Computed values

HSE06 gives Al on C's site next to interstitial C in C (Fd-3m) (charge 0, spin 1/2, about C1 symmetry, nucleus: C with 4 C at 1.52 to 1.56 Å, 2.26 Å from the atom with the most spin) a carbon-13 contact hyperfine coupling of 40.2 MHz, a ¹³C anisotropic hyperfine parameter b (A∥ = a + 2b) of 3.94 MHz, a local spin population from Voronoi analysis of 0.034 electrons, an integrated s spin density inside the atomic PAW sphere of 0.006 electrons and a site-projected net spin of p character (PAW sphere) of 0.018 electrons.
PBEsol on HSE06 geometries gives B on Si's site next to Mg on Si's site in 4H-SiC (P63mc) (4H polytype, charge 0, spin 3/2, on the quasi-cubic site of Si and the quasi-cubic site of Si, about C1 symmetry, nucleus: C with 3 Si at 1.85 to 1.87 Å and 1 Mg at 2.15 Å, 3.63 Å from the atom with the most spin) (remark: the ground state is unsure) a carbon-13 contact hyperfine coupling of 6.50 MHz, a ¹³C anisotropic hyperfine parameter b (A∥ = a + 2b) of 8.31 MHz and a local spin population from Voronoi analysis of 0.283 electrons.